pristine amorphous HfO2, reaction MoF6 → MoF5* + F*, 1.19 nm² slab cell, gas phase at 10 Pa by transition-state theory on optB88-vdW//r2SCAN+rVV10 (remark: r2SCAN+rVV10 missed its lab check on sticking probabilities; a higher saddle may lie on the way; a lower, reacted state exists; an upper limit; includes a rearrangement of the surface; no saddle was found; one patch of a glass that a learned potential made) -> lg(r_net / s⁻¹) per site, competing pathways excluded, T = 150 °C 4.2, lg(r_net / s⁻¹) per site, competing pathways excluded, T = 250 °C 4.2, lg(r_net / s⁻¹) per site, competing pathways excluded, T = 350 °C 4.2, lg(r_net / s⁻¹) per site, competing pathways excluded, T = 450 °C 4.1